Calculated properties

Formula  System  Functional  Remark  lg θeq for molecular adsorption at 250 °C, with no reactions considered
amorphous TiO2 with 4.1 OH/nm²  tetraisopropoxohafnium adsorbed, 1.46 nm² supercell, gas pressure 10 Pa  transition-state theory on ωB97M-V//r²SCAN+rVV10  not checked against measurements; one patch of a glass that a learned potential made  0.0
clean TiN (100) facet  bis(ethylcyclopentadienyl)ruthenium adsorbed on a full inhibitor layer of trimethoxy(propyl)silane (bound by Si(nPr)(OMe)3 → SiC5H13O2* + CH3O*; 1.7 per nm²), 1.78 nm² supercell, gas pressure 10 Pa  transition-state theory on r²SCAN+rVV10  not checked against measurements; its electronic state is in doubt; with estimated vibrations  -8.6
amorphous HfO2 with 6.7 OH per nm²  H2 adsorbed on a full inhibitor layer of acetylacetone (enol) (bound by Hacac + OH* → C5H7O2* + H2O; 3.3 per nm²), 1.19 nm² cell, gas at 10 Pa  transition-state theory on optB88-vdW//r²SCAN+rVV10  r2SCAN+rVV10 missed its lab check on layers' densities and losses; one patch of a glass that a learned potential made  -7.9
amorphous Si2N2O (1.7 NH2/nm², 3.4 OH/nm², 3.4 NH/nm²)  HfCl4 adsorbed on a full inhibitor layer of (dimethylamino)trimethylsilane (bound by SiMe3(NMe2) + H* → SiC3H9* + C2H7N; 2.5 per nm²), less one molecule per cell,, 1.18 nm² supercell, gas pressure 10 Pa  transition-state theory on optB88-vdW//r²SCAN+rVV10  not checked against measurements; one patch of a glass that a learned potential made; the slab has a lower form; with estimated vibrations  -4.2